Compound  Symmetry  System  Functional  Result
CsCl-type osmium monosilicide  -  -  r²SCAN  average QTAIM charge of Os -1.08 e; average QTAIM charge of Si 1.08 e
La2O4  Immm, No. 71  -  r²SCAN  average QTAIM charge of La 2.12 e; average QTAIM charge of O -1.06 e
Mn-Au-Zn compound MnAu8Zn6  R-3, No. 148  -  r²SCAN  formation energy per atom -0.17 eV per atom
CaTi(PO4)2  P-3m1  -  r²SCAN  C11 220 GPa; C12 127 GPa; C13 37.8 GPa; C33 120 GPa; C44 59.2 GPa; C14 17.5 GPa
CaSr2BN3  P4/mmm, No. 123  -  r²SCAN  formation energy per atom -1.14 eV per atom
Ti8CrSb2  Immm  -  r²SCAN  average volume per atom 17.4 Å³/atom
BeSeO3  Pbca  -  r²SCAN  electron effective mass along [001] 1.6 mₑ; m_e* along b 2.7 mₑ; conduction-band effective mass along a 10 mₑ
RaHAt  P4/nmm  -  r2SCAN+rVV10 shifted to the HSE06 gap  real part of the refractive index at 589 nm with the electric field perpendicular to c 2.20; refractive index along the c axis at 589 nm 2.22
VRaSi2O7  I4/mmm, No. 139  -  r2SCAN+U shifted to the HSE06 gap  n_∞ 1.75; high-frequency dielectric constant 3.08; n(589 nm) 1.77; Δn (long-wavelength limit) 0.114; optical anisotropy Δn (589 nm) 0.122; Abbe number 54
Rb3Au3Bi2  R-3m  -  r2SCAN+rVV10  V_zz at the Bi nucleus 13.0 ×10²¹ V/m²; Bi quadrupolar asymmetry parameter η_Q 0.00; magnitude of C_Q(Bi) 133 MHz; highest zero-field quadrupole resonance frequency of the Bi nuclei 22.2 MHz
Sc-Cu-Au compound Sc5Cu4Au  P4/mmm, No. 123  -  r²SCAN  computed band gap including spin-orbit coupling 0.00 eV
Sc-Ru-Zn compound Sc8Ru2Zn  Imm2, No. 44  -  r²SCAN  mean atoms-in-molecules (AIM) basin volume for Sc 13.7 Å^3; mean atoms-in-molecules (AIM) basin volume for Ru 40.3 Å^3; mean atoms-in-molecules (AIM) basin volume for Zn 35.3 Å^3
ordered VMnFeGe0.5Si0.5  P-4m2, No. 115  57Fe Mössbauer spectrum  r²SCAN  δ(Fe) relative to α-Fe 0.11 mm/s; Fe Mössbauer ΔE_Q -0.03 mm/s; V_zz at the Fe nucleus -0.187 ×10²¹ V/m²; Fe quadrupolar asymmetry parameter η_Q 0.46
AgCe3SiS7  P63, No. 173  -  r²SCAN  computed logarithmic volume derivative of the minimum direct bandgap 0.62 eV; logarithmic volume derivative of the magnetic moment 0.13; K 66.2 GPa
Nd3Si2O8Cl  Pnma, No. 62  -  r²SCAN  mean atoms-in-molecules (AIM) basin volume for Nd 16.5 Å^3; mean atoms-in-molecules (AIM) basin volume for Si 2.8 Å^3; mean atoms-in-molecules (AIM) basin volume for O 15.4 Å^3; mean atoms-in-molecules (AIM) basin volume for Cl 27.2 Å^3
potassium chromium sulfide (K2Cr3S6)  C2/m, No. 12  -  r²SCAN  first-neighbor distance r(Cr–S) 2.41 Å; first-neighbor distance r(K–S) 3.14 Å